formula, case, theory, remark, result
Cu2O(100) with 5.6 bridging OH per nm² (a model of copper's native oxide), "reaction O-H* + MoCl5 → O-MoCl4* + HCl, 1.43 nm² cell, gas at 10 Pa", transition-state theory on optB88-vdW//r²SCAN+rVV10, r2SCAN+rVV10 missed its lab check on sticking probabilities; a lower path may exist, common logarithm of the rate coefficient for the reverse process (per second) at 250 °C 7.9; log10 of the probability of reaction per gas-surface collision at 250 °C 0.0
pristine W(110), "reaction Hf(NO3)4 → HfN4O12* (with its ring open) at a full inhibitor layer of aniline (bound by aniline → C6H6N* + ½ H2; 2.0 per nm²), 1.48 nm² periodic slab, gas held at 10 Pa", transition-state theory on optB88-vdW//r²SCAN+rVV10, "not checked against measurements; from a constrained structure, not a true saddle; other bonds change too; with estimated vibrations", common logarithm of the rate coefficient for the reverse process (per second) at 250 °C -45.3
amorphous HfO2 with 6.7 OH per nm², "reaction O-H* + Hf(NMe2)4 → O-Hf(NMe2)3* + HNMe2 (Hf(NMe2)4 = tetrakis(dimethylamido)hafnium) at a full inhibitor layer of iodoethane (bound by EtI → C2H5* + I*; 1.7 per nm²), 1.19 nm² cell, gas at 10 Pa", transition-state theory on HSE06-D3(BJ)//r²SCAN+rVV10, not checked against measurements; one patch of a glass that a learned potential made; other bonds change too; with estimated vibrations, common logarithm of the rate coefficient for the reverse process (per second) at 250 °C 9.1; Arrhenius-form activation energy for release of the gaseous product from the surface at 250 °C 0.80 eV; base-10 logarithm of the product desorption rate constant in s⁻¹ at 250 °C 11.6; log10 of the probability of reaction per gas-surface collision at 250 °C 0.0
pristine Cu(111), "reaction RuO4 → RuO4* (between the inhibitors) at a full inhibitor layer of butanoic acid (bound by nPrCOOH → C4H7O2* + ½ H2; 6.1 per nm²), less one molecule per cell,, 1.48 nm² periodic slab, gas held at 10 Pa", transition-state theory on optB88-vdW//r²SCAN+rVV10, "not checked against measurements; from a constrained structure, not a true saddle; the inhibitors move aside, over an unknown barrier; the top may be a constrained point on the way into the layer; with estimated vibrations", common logarithm of the rate coefficient for the reverse process (per second) at 250 °C -3.7; log10 of the probability of reaction per gas-surface collision at 250 °C 0.0
bare Co(0001), "reaction Hf(NO3)4 → HfN4O12* (with its ring open), 0.84 nm² cell, gas at 10 Pa", transition-state theory on optB88-vdW//r²SCAN+rVV10, "r2SCAN+rVV10 missed its lab check on sticking probabilities; a lower path may exist; a lower, reacted state exists", common logarithm of the rate coefficient for the reverse process (per second) at 250 °C -6.3; log10 of the probability of reaction per gas-surface collision at 250 °C 0.0
"TiN(111) terminated by a full O overlayer where the next N plane would sit, with one H per three O", "reaction O-H* + Si(nPr)(OMe)3 → O-Si(nPr)(OMe)2* + MeOH (Si(nPr)(OMe)3 = trimethoxy(propyl)silane), 0.93 nm² periodic slab, gas held at 10 Pa", transition-state theory on optB88-vdW//r²SCAN+rVV10, r2SCAN+rVV10 missed its lab check on sticking probabilities, common logarithm of the rate coefficient for the reverse process (per second) at 250 °C -1.0; log10 of the probability of reaction per gas-surface collision at 250 °C -6.0
"NH2/NH-terminated amorphous Si3N4 (4.3 NH2/nm², 4.3 NH/nm²)", "reaction N-H* + WCl5 → N-WCl4* + HCl, 1.16 nm² periodic slab, gas held at 10 Pa", transition-state theory on r²SCAN+rVV10, this method missed its lab check on sticking probabilities; its edge-sharing tetrahedra may be unusually reactive; one patch of a glass that a learned potential made; other bonds change too; the slab has a lower form, common logarithm of the rate coefficient for the reverse process (per second) at 250 °C 5.1; log10 of the probability of reaction per gas-surface collision at 250 °C 0.0
pristine Ru(0001), "reaction MoCl5 → MoCl4* + Cl* at a full inhibitor layer of acetic acid (bound by AcOH → C2H3O2* + ½ H2; 7.6 per nm²), 1.57 nm² periodic slab, gas held at 10 Pa", transition-state theory on rev-vdW-DF2//r²SCAN+rVV10, "not checked against measurements; a product has no bond to the surface, and might desorb; each molecule is taken to wait as the bound ion; the inhibitors move aside, over an unknown barrier; with estimated vibrations", common logarithm of the rate coefficient for the reverse process (per second) at 400 °C 5.1
pristine Mo(110), "reaction [C6H5N]H* + MoOF4 → [C6H5N]MoOF3* + HF at a full inhibitor layer of aniline (bound by aniline → C6H6N* + ½ H2; 2.6 per nm²), 1.54 nm² periodic slab, gas held at 10 Pa", transition-state theory on r²SCAN+rVV10, not checked against measurements; each molecule is taken to wait as the bound ion; with estimated vibrations, common logarithm of the rate coefficient for the reverse process (per second) at 400 °C 4.9; Arrhenius-form activation energy for release of the gaseous product from the surface at 400 °C 0.57 eV; log10 A (s⁻¹) for desorption of the gaseous product at 400 °C 15.5; base-10 logarithm of the product desorption rate constant in s⁻¹ at 400 °C 11.2; log10 of the probability of reaction per gas-surface collision at 400 °C -5.3
amorphous SiO2 with 4.1 OH/nm², "reaction [C4H9O3P]H* + Hf(NMe2)4 → [C4H9O3P]Hf(NMe2)3* + HNMe2 (Hf(NMe2)4 = tetrakis(dimethylamido)hafnium) at a full inhibitor layer of butylphosphonic acid (bound by BuPO3H2 + OH* → PC4H10O3* + H2O; 3.4 per nm²), 1.45 nm² periodic slab, gas held at 10 Pa", transition-state theory on HSE06-D3(BJ)//r²SCAN+rVV10, "not checked against measurements; a chelated product may be lower; from a constrained structure, not a true saddle; one patch of a glass that a learned potential made; the slab has a lower form; the top may be a constrained point on the way into the layer; with estimated vibrations", common logarithm of the rate coefficient for the reverse process (per second) at 250 °C -5.3
amorphous Ta2O5 (4.7 OH per nm²) with Ru(EtCp)2 chemisorbed at a surface O-H site as O-Ru(EtCp)* after loss of one ethylcyclopentadiene molecule, "reaction Ru(EtCp)* + H2 → RuH(EtCp)* + H* (with that H on an atom that held the fragment), 1.27 nm² periodic slab, gas held at 10 Pa", transition-state theory on HSE06-D3(BJ)//r²SCAN+rVV10, not checked against measurements; one patch of a glass that a learned potential made; the slab has a lower form, common logarithm of the rate coefficient for the reverse process (per second) at 250 °C 8.6
amorphous Al2O3 with 7.2 OH/nm², "reaction O-H* + Si(nPr)Cl3 → O-Si(nPr)Cl2* + HCl (Si(nPr)Cl3 = trichloro(propyl)silane), 1.11 nm² periodic slab, gas held at 10 Pa", transition-state theory on rev-vdW-DF2//r²SCAN+rVV10, this method missed its lab check on sticking probabilities; one patch of a glass that a learned potential made; other bonds change too; the slab has a lower form, common logarithm of the rate coefficient for the reverse process (per second) at 250 °C 4.2; log10 of the probability of reaction per gas-surface collision at 250 °C -1.6
amorphous TiO2 with 4.1 OH/nm², "reaction C2H3O2* + H2O → AcOH + OH* at a full inhibitor layer of acetic acid (bound by AcOH + OH* → C2H3O2* + H2O; 4.1 per nm²), 1.46 nm² periodic slab, gas held at 10 Pa", transition-state theory on HSE06-D3(BJ)//r²SCAN+rVV10, r2SCAN+rVV10 missed its lab check on layers' densities and losses; one patch of a glass that a learned potential made, common logarithm of the rate coefficient for the reverse process (per second) at 250 °C 12.6; Arrhenius-form activation energy for release of the gaseous product from the surface at 250 °C 1.16 eV; base-10 logarithm of the product desorption rate constant in s⁻¹ at 250 °C 6.3; log10 of the probability of reaction per gas-surface collision at 250 °C -3.5
OH-terminated a-MoO3 (4.1 OH/nm²) as a model for molybdenum native oxide, "reaction O-H* + Ru(chd)(CO)3 → O-Ru(CO)3(chd·H)* (Ru(chd)(CO)3 = tricarbonyl(1,3-cyclohexadiene)ruthenium), 1.46 nm² periodic slab, gas held at 10 Pa", transition-state theory on rev-vdW-DF2//r²SCAN+rVV10, this method missed its lab check on sticking probabilities; one patch of a glass that a learned potential made; with estimated vibrations, common logarithm of the rate coefficient for the reverse process (per second) at 250 °C 3.9
"amorphous Si2N2O (1.7 NH2/nm², 3.4 OH/nm², 3.4 NH/nm²)", "reaction N-H* + BCl3 → N-BCl2* + HCl, 1.18 nm² periodic slab, gas held at 10 Pa", transition-state theory on r²SCAN+rVV10, this method missed its lab check on sticking probabilities; its edge-sharing tetrahedra may be unusually reactive; one patch of a glass that a learned potential made; the adsorbed by-product has given its proton to another atom; the slab has a lower form; with estimated vibrations, common logarithm of the rate coefficient for the reverse process (per second) at 250 °C 10.3
"MoF6-reacted AlN(0001) (N-H* → N-MoF5*, HF byproduct) with an initial termination of NH2 on 3/4 and NH3 on 1/4 of the top Al sites", "reaction MoF5* + H2 → MoHF4* + HF, 1.00 nm² periodic slab, gas held at 10 Pa", transition-state theory on optB88-vdW//r²SCAN+rVV10, not checked against measurements; a lower path may exist; the adsorbed by-product has given its proton to another atom; the polar slab has an unscreened field; the precursor's own reaction is doubtful; the reference surface relaxed to a lower form, common logarithm of the rate coefficient for the reverse process (per second) at 250 °C 9.9